Y3GaC [Imma]
functional: DFT-r2SCAN
L*: 72
CIELAB red-green coordinate a*: 6
color parameter b*: -5
chroma in the CIE L*a*b* colour space: 8

Ba10O3Sb4 [No. 139]
functional: r2SCAN+rVV10
L*: 60
CIELAB red-green coordinate a*: -4
color parameter b*: -5
chroma in the CIE L*a*b* colour space: 6